At the r²SCAN level, C on P's site at the P core of the Lomer edge dislocation in GaP [F4̄3m] (Burgers vector 1/2⟨110⟩, line along ⟨110⟩, glide plane (001), core structure: 5/7 ring, one defect per 15.4 Å of line) (remark: the crystal between the cell's cores is strongly sheared) shows a nearest-neighbor distance of C in bulk, q = -1 of 2.03 Å and a Löwdin atomic charge on C in the bulk (q = -1) of -0.76 e.